| compound | case | theory | remark | formation energy with Fermi level at valence band top (charge +1) [eV] |
|---|---|---|---|---|
| gamma-indium monoselenide | boron replacing selenium (BSe), substitutional 3a site bonded to 3 In, mean bond length at the site 2.65 Å, chemical-potential limit that minimises the formation energy, μ_B − μ_B(elemental) = 0 eV, μ_Se − μ_Se(elemental) = -1.31 eV | r²SCAN+rVV10 with HSE06 band edges | the defect may not keep this charge in a larger cell; not checked against measurements | 3.45 |